Calculated properties

Calculations on intermetallic MoRhAl in Imm2 (in the unit cell of MoRhCu) with HSE06 hybrid DFT yield a density of states within about 0.2 eV of the Fermi level of 0.492 states/eV per atom and a mean Fermi velocity of 4.835 10⁵ m/s.

With r2SCAN+SOC, we obtain for intermetallic WCr2 in Fd-3m a density of states within about 0.2 eV of the Fermi level of 1.221 states/eV per atom.

With PBEsol+SOC, we obtain for intermetallic Sr2AgAl in Fm-3m (in the unit cell of Sr2AgZn) a density of states within about 0.2 eV of the Fermi level of 0.794 states/eV per atom and a mean Fermi velocity of 4.227 10⁵ m/s.

With SCAN+rVV10, we obtain for TiTaAlC in P-6m2 a density of states within about 0.2 eV of the Fermi level of 0.334 states/eV per atom.

Calculations on P2 Sc3 Se1 in Immm with r2SCAN meta-GGA yield a density of states within about 0.2 eV of the Fermi level of 0.290 states/eV per atom.

Calculations on Zr2Co2Ag in Immm with HSE06 hybrid DFT (remark: doubtful: it relaxed to a cell whose proportions differ from the given one's by over 8%) yield a density of states within about 0.2 eV of the Fermi level of 0.532 states/eV per atom, a spin polarisation near the Fermi level of -7.89 % and a largest spin moment on one atom of 1.711 μB.

With r2SCAN meta-GGA, we obtain for intermetallic LaTi2Al4 in I4/mmm a density of states within about 0.2 eV of the Fermi level of 1.013 states/eV per atom.

Calculations on intermetallic TaRu3Ga2 in P4/mmm with r2SCAN meta-GGA (remark: doubtful) yield a density of states within about 0.2 eV of the Fermi level of 0.315 states/eV per atom.

Calculations on yttrium scandium gold germanide (YScAu2Ge2) in P3m1 ((0001) plane strained biaxially by +1.6%) with MS-B86bl (remark: doubtful: the average over energy may be far from the value at the Fermi level itself, and can even change the other way) yield a density of states within about 0.2 eV of the Fermi level of 0.219 states/eV per atom.

Calculations on intermetallic Hf2MoCu in P4/mmm with TM yield a density of states within about 0.2 eV of the Fermi level of 0.871 states/eV per atom and a mean Fermi velocity of 4.006 10⁵ m/s.

Calculations on Pb2 S3 Se3 Ti1 in P3m1 with rVV10 yield a density of states within about 0.2 eV of the Fermi level of 0.474 states/eV per atom.

Calculations on intermetallic SrMgAgSn2 in I-4m2 with r2SCAN+D3(BJ)+SOC yield a density of states within about 0.2 eV of the Fermi level of 0.208 states/eV per atom.

Calculations on C40 tantalum digermanide (5 GPa) with TM yield a density of states within about 0.2 eV of the Fermi level of 0.369 states/eV per atom.

With r2SCAN meta-GGA, we obtain for intermetallic MgPt2Al in I4/mmm a density of states within about 0.2 eV of the Fermi level of 0.237 states/eV per atom and a mean Fermi velocity of 10.10 10⁵ m/s.

Calculations on ruthenium sesquioxide (Ru2O3) in Immm with optB86b-vdW+U yield a density of states within about 0.2 eV of the Fermi level of 0.819 states/eV per atom.

Calculations on As1 Nb3 Si5 in C2 with r2SCAN meta-GGA yield a density of states within about 0.2 eV of the Fermi level of 0.282 states/eV per atom.

With LDA (VWN)+SOC, we obtain for intermetallic NbRu2 in Fd-3m a density of states within about 0.2 eV of the Fermi level of 1.233 states/eV per atom.

Calculations on Br2 I2 Pt1 in P2/m with optB88-vdW yield a density of states within about 0.2 eV of the Fermi level of 0.753 states/eV per atom.

With DFT-LDA, we obtain for intermetallic Mg5InAl in P4/mmm (remark: doubtful: the k-mesh, or the interpolation on it, may be too coarse) a density of states within about 0.2 eV of the Fermi level of 0.354 states/eV per atom.

With GGA-PBEsol, we obtain for LaZn4In in Cmmm a density of states within about 0.2 eV of the Fermi level of 0.339 states/eV per atom, a shear modulus (Hill average) of 42.11 GPa, a Young's modulus (Hill average) of 107.0 GPa, a Drude plasma energy (mean over directions) of 4.335 eV, a resistivity times mean free path, ρλ (mean over directions) of 18.57 10⁻¹⁶ Ω m² and a Poisson's ratio (Hill average) of 0.271.

With r2SCAN+rVV10, we obtain for CsCl-type RhIn in Pm-3m (-2% biaxial strain in the (001) plane) a density of states within about 0.2 eV of the Fermi level of 0.338 states/eV per atom, a mean Fermi velocity of 6.479 10⁵ m/s and a mean in-plane stress, positive in tension of -0.165 GPa.

Calculations on Sc2CuAl3 in Cm with rVV10 yield a density of states within about 0.2 eV of the Fermi level of 0.682 states/eV per atom.

Calculations on Al1 In1 Ni2 Pd2 Ti2 in P-4m2 (in the unit cell of Ti2Pd2Au2InAl) with r2SCAN meta-GGA yield a density of states within about 0.2 eV of the Fermi level of 0.836 states/eV per atom.

With mBEEF, we obtain for barium metal (Ba) in Im-3m (under biaxial strain of +3% in the (001) plane, other dimensions fixed) a density of states within about 0.2 eV of the Fermi level of 1.361 states/eV per atom, a mean Fermi velocity of 3.392 10⁵ m/s, an energy relative to the unstrained cell of 3.939 meV/atom and a mean in-plane stress, positive in tension of 0.461 GPa.

With WC, we obtain for Ti3MnFe2 in P4/mmm (at 4 GPa) a density of states within about 0.2 eV of the Fermi level of 0.574 states/eV per atom, a spin polarisation near the Fermi level of -35.36 % and a largest spin moment on one atom of 0.529 μB.

With DFT-LDA, we obtain for intermetallic Mg4Sc4ZnAg in Cmmm a density of states within about 0.2 eV of the Fermi level of 1.175 states/eV per atom.

With SCAN, we obtain for intermetallic CaYIr2Ga in Imm2 a density of states within about 0.2 eV of the Fermi level of 0.522 states/eV per atom.

Calculations on ruthenium aluminum silicide (Ru2AlSi2) in P-3m1 with rMS-RPBEl yield a density of states within about 0.2 eV of the Fermi level of 0.605 states/eV per atom.

With GGA-PBEsol, we obtain for intermetallic Ta2Pb in I4/mmm (under biaxial strain of -3.6% in the (110) plane, other dimensions fixed) a density of states within about 0.2 eV of the Fermi level of 0.393 states/eV per atom, a mean Fermi velocity of 5.257 10⁵ m/s, an energy relative to the unstrained cell of 67.81 meV/atom and a mean in-plane stress, positive in tension of -17.34 GPa.

With DFT-LDA, we obtain for intermetallic TiNbAu in P4/nmm (ε_[100] = +2.4%, uniaxial) a density of states within about 0.2 eV of the Fermi level of 0.930 states/eV per atom.

Calculations on intermetallic MgCd in P4/mmm with r2SCAN meta-GGA yield a density of states within about 0.2 eV of the Fermi level of 0.314 states/eV per atom, a Drude plasma energy (mean over directions) of 8.776 eV, a Drude plasma energy (in the basal plane) of 8.473 eV, a Drude plasma energy (along c) of 9.353 eV, a resistivity times mean free path, ρλ (mean over directions) of 9.193 10⁻¹⁶ Ω m² and a resistivity times mean free path, ρλ (in the basal plane) of 9.824 10⁻¹⁶ Ω m².

Calculations on HfZr3In2 in P-3m1 with r2SCAN-L yield a density of states within about 0.2 eV of the Fermi level of 1.074 states/eV per atom.